First-principles data

amorphous InZnO_x (In/Zn = 1/2), Zn atom (bonded to 5 O at 1.95 to 2.46 Å), defect-free, quenched sample 3 by r2SCAN with semicore states (remark: such values missed their lab check; a learned potential made the glass) => zinc-67 quadrupolar coupling C_Q 30.6 MHz
amorphous GaZnO_x (Ga/Zn = 1/1), Zn atom (neighbours O at 1.97, 2.00 and 2.00 Å; H at 1.57 Å; nearest metal Ga at 2.70 Å; 1.57 Å from the defect) at an O vacancy holding one H (charge -1; as H on metal; the missing O was bonded to 1 Ga and 3 Zn; nearest metals Zn at 1.7 Å, Ga at 1.7 Å, Zn at 1.8 Å, Zn at 2.1 Å and Zn at 3.7 Å) by HSE06 on r2SCAN geometries (remark: such values missed their lab check; a learned potential made the glass; it may ionize in a larger cell; metals trap two of the electrons) => zinc-67 quadrupolar coupling C_Q 31.4 MHz, quadrupole asymmetry parameter η 0.72
amorphous InZnO_x (In/Zn = 1/5), Zn atom (bonded to 4 O; 3.31 Å from the defect) at an O vacancy (charge +2; the missing O was bonded to 1 In and 2 Zn; nearest metals In at 2.1 Å, Zn at 2.3 Å, Zn at 2.4 Å, Zn at 3.1 Å and Zn at 3.1 Å) by HSE06 on r2SCAN geometries (remark: such values missed their lab check; a learned potential made the glass) => zinc-67 quadrupolar coupling C_Q 31.3 MHz
amorphous Ga-Zn oxide (Ga:Zn = 1:2), Zn atom (bonded to 3 O and 1 H; to 5 O without the defect; 1.72 Å from the defect) at an O vacancy holding one H (charge +1; as H on metal; the missing O was bonded to 1 Ga and 3 Zn; nearest metals Zn at 1.7 Å, Zn at 2.3 Å, Zn at 2.5 Å, Zn at 2.6 Å and Ga at 3.3 Å) by HSE06 on r2SCAN geometries (remark: such values missed their lab check; a learned potential made the glass; includes a lasting rearrangement of the glass) => zinc-67 quadrupolar coupling C_Q 7.0 MHz